Crystal  Symmetry  Theory  Calculated band gap [eV]
HgZn3Se4  P3m1  N12  0.3